Calculated properties

Q: What does hybrid DFT (HSE06) give for KNO$_{2}$ (C2) (remark: doubtful)?
A: The m$_{e}$* is 3.56 m0.

Task: estimate the SG4 result for CsMg$_{4}$P$_{2}$As (P4/mmm).
Answer: m$_{e}$* 0.33 m0

Task: estimate the DFT (r2SCAN) result for Sr$_{2}$ZrPbO$_{6}$ (P2$_{1}$/c).
Answer: m$_{e}$* 0.48 m0

Q: What does rVV10 give for Sn3SeS5 (R3)?
A: The m$_{e}$* is 0.36 m0.